DFT results

Sr4ZnGa in P4/mmm / r2SCAN+rVV10 / NN Sr–Ga separation: 3.33 Å / NN Sr–Zn separation: 3.34 Å
SrPt3In3 in No. 176 / r2SCAN / NN Pt–In separation: 2.67 Å / NN Sr–Pt separation: 3.15 Å
BaAg10Ga2 in No. 69 / r2SCAN / NN Ag–Ag separation: 2.70 Å / NN Ga–Ga separation: 2.70 Å / NN Ag–Ga separation: 2.73 Å / NN Ba–Ag separation: 3.42 Å
SrTe3S6 in No. 36 / r2SCAN+rVV10 / NN Te–S separation: 2.37 Å / NN Sr–S separation: 2.96 Å
BaSeO3 in Pnma / r2SCAN / NN Se–O separation: 1.70 Å / NN Ba–O separation: 2.79 Å
La2Ni4BiAs3 in No. 115 / r2SCAN / NN Ni–As separation: 2.36 Å / NN Ni–Bi separation: 2.54 Å / NN La–Ni separation: 3.10 Å
ordered Rb0.5Na0.5N2 in No. 141 / r2SCAN / NN N–N separation: 1.17 Å / NN Na–N separation: 2.41 Å / NN Rb–N separation: 3.05 Å
SrMg4Ni in No. 51 / r2SCAN / NN Mg–Ni separation: 2.62 Å / NN Sr–Ni separation: 3.15 Å
Ti6CoS2 in P-62m / r2SCAN / NN Ti–Co separation: 2.37 Å / NN Ti–S separation: 2.55 Å
Y5Ir4Cu in No. 123 / r2SCAN / NN Y–Ir separation: 2.93 Å / NN Y–Cu separation: 3.02 Å
Mg2Rh5B2Sb in No. 127 / r2SCAN / NN Rh–B separation: 2.16 Å / NN Rh–Sb separation: 2.67 Å / NN Mg–B separation: 2.73 Å
C16H13BrO2 in Cc / r2SCAN+rVV10 / NN C–H separation: 1.08 Å / NN C–O separation: 1.36 Å / NN C–C separation: 1.37 Å / NN C–Br separation: 1.91 Å